Simulation summary

Crystal & System & Functional & Remark & Result \\
\hline
reaction Ru(EtCp)2(g) + 14 O2(g) → Ru(s) + 14 CO2(g) + 9 H2(g) & - & ωB97M-V with measured sublimation enthalpies & this method missed its lab check & heat of reaction at 298 K (ΔH) -56.80 eV \\
amorphous SiO2 with 4.1 OH per nm² & reaction O-H* + Ru(cymene)(chd) → O-Ru(cymene)(chd·H)* (Ru(cymene)(chd) = (1,3-cyclohexadiene)(p-cymene)ruthenium) at a full inhibitor layer of acetic acid (bound by AcOH + OH* → C2H3O2* + H2O; 3.4 per nm²), 1.45 nm² cell & r2SCAN+rVV10 & not checked against measurements; a spectator ligand has slipped on or left its metal; one patch of a glass that a learned potential made; the slab has a lower form & ΔE$_{rxn}$ (separated reactants → adsorbed products) 0.94 eV \\